Computed values

Mn$_{3}$Co$_{3}$Pt$_{2}$ (P4mm, #99), +1% biaxial strain in the (001) plane | MACE-MPA-0 (machine-learned potential) (remark: not the ground state) | energy relative to the unstrained cell 1.449 meV/atom | mean in-plane stress, positive in tension 1.736 GPa
P-copper tungsten sulfide, +3% biaxial strain in the (001) plane, other dimensions held | PBE+D3(BJ) | energy relative to the unstrained cell 14.53 meV/atom | mean in-plane stress, positive in tension 3.451 GPa
Ag$_{2}$Cu$_{3}$InSn$_{2}$ (Pm, #6), +2% biaxial strain in the (100) plane, other dimensions held | PET-OMAD-S (machine-learned potential) | energy relative to the unstrained cell 7.229 meV/atom | mean in-plane stress, positive in tension 3.119 GPa
TiPdSi$_{2}$ (Pmc2$_{1}$, #26), +3% biaxial strain in the (001) plane, other dimensions held | PBEsol | energy relative to the unstrained cell 27.18 meV/atom | mean in-plane stress, positive in tension 9.495 GPa
ErSi2 (P6/mmm), +2% uniaxial strain along [0001], other dimensions held | MACE-MPA-0 (machine-learned potential) | energy relative to the unstrained cell 3.182 meV/atom | uniaxial stress, positive in tension 2.686 GPa
HfPtSe$_{4}$ (P2/m, #10), -1.2% biaxial strain in the (100) plane | SevenNet-0+D3(BJ) (machine-learned potential) | energy relative to the unstrained cell 1.576 meV/atom | mean in-plane stress, positive in tension -0.957 GPa
Fe$_{2}$CoPd (Pmmm, #47), -1.5% biaxial strain in the (010) plane | MACE-MPA-0 (machine-learned potential) | energy relative to the unstrained cell 2.163 meV/atom | mean in-plane stress, positive in tension -1.674 GPa
ordered CdS$_{0.5}$Te$_{0.5}$ (P3m1, #156), +4.5% biaxial strain in the (0001) plane, other dimensions held | MACE-MPA-0 (machine-learned potential) | energy relative to the unstrained cell 31.45 meV/atom | mean in-plane stress, positive in tension 3.203 GPa
β-bismuth monoiodide (C2/m, #12), -0.5% biaxial strain in the (100) plane | rev-vdW-DF2 | energy relative to the unstrained cell 0.225 meV/atom | mean in-plane stress, positive in tension -0.162 GPa
ordered W$_{0.5}$Mo$_{0.5}$O$_{3}$, two-dimensional structure, +2.4% uniaxial strain along a shortest lattice vector | MACE-MPA-0 (machine-learned potential) | energy relative to the unstrained cell 5.290 meV/atom | uniaxial stress, positive in tension 3.907 N/m
ordered WS$_{1.25}$Se$_{0.75}$ (Cm, #8), +3% biaxial strain in the (100) plane | MACE-MPA-0+D3(BJ) (machine-learned potential) | energy relative to the unstrained cell 24.71 meV/atom | mean in-plane stress, positive in tension 6.613 GPa
ordered GaP$_{0.4}$As$_{0.6}$ (I$\bar{4}$m2, #119), -0.5% uniaxial strain along [100] | GFN1-xTB (tight binding) | energy relative to the unstrained cell 0.158 meV/atom | uniaxial stress, positive in tension -0.445 GPa
YIn2Cu3O6 (C2/m), +2.4% uniaxial strain along [001], other dimensions held | PET-OMAD-S (machine-learned potential) | energy relative to the unstrained cell 6.805 meV/atom | uniaxial stress, positive in tension 6.332 GPa
Zr$_{3}$CN (R3c, #161), +1.2% biaxial strain in the (0001) plane | PET-OMat-S (machine-learned potential) | energy relative to the unstrained cell 4.430 meV/atom | mean in-plane stress, positive in tension 3.920 GPa
hexagonal-diamond germanium (P6$_{3}$/mmc, #194), +4.5% shear strain between [1-100] and [0001] | GFN1-xTB (tight binding) | energy relative to the unstrained cell 4.148 meV/atom | shear stress 1.219 GPa
ordered YTa$_{0.5}$Nb$_{0.5}$O$_{4}$ (C222, #21), +2.4% uniaxial strain along [001], other dimensions held | PBE | energy relative to the unstrained cell 5.745 meV/atom | uniaxial stress, positive in tension 5.389 GPa
AuCuSn$_{8}$ (C222, #21), +1.5% shear strain between [100] and [001] | PET-OMat-S (machine-learned potential) | energy relative to the unstrained cell 0.330 meV/atom | shear stress 0.284 GPa
ScBi$_{2}$FeO$_{6}$ (R3, #146), +2% biaxial strain in the (0001) plane, other dimensions held | SevenNet-0 (machine-learned potential) | energy relative to the unstrained cell 8.123 meV/atom | mean in-plane stress, positive in tension 4.638 GPa
BeZnO$_{2}$ (P3m1, #156), -1% uniaxial strain along [1-100] | PET-OMAD-S+D3(BJ) (machine-learned potential) | energy relative to the unstrained cell 0.492 meV/atom | uniaxial stress, positive in tension -1.759 GPa
calcio-olivine (dicalcium silicate), -3% biaxial strain in the (001) plane | CHGNet 0.3.0 (machine-learned potential) | energy relative to the unstrained cell 10.33 meV/atom | mean in-plane stress, positive in tension -4.018 GPa
Ta2O5 (Pmmn), -1% biaxial strain in the (100) plane | PBE | energy relative to the unstrained cell 3.407 meV/atom | mean in-plane stress, positive in tension -3.868 GPa
Cd$_{2}$PI (R3m, #160), -0.75% biaxial strain in the (0001) plane | PBEsol | energy relative to the unstrained cell 1.238 meV/atom | mean in-plane stress, positive in tension -0.784 GPa
tungsten disulfide (WS$_{2}$) (P6$_{3}$/mmc, #194), -1% biaxial strain in the (0001) plane | GFN1-xTB (tight binding) | energy relative to the unstrained cell 2.611 meV/atom | mean in-plane stress, positive in tension -2.471 GPa
monoclinic potassium hexabromostannate, -1.5% biaxial strain in the (001) plane | PBEsol | energy relative to the unstrained cell 0.605 meV/atom | mean in-plane stress, positive in tension -0.169 GPa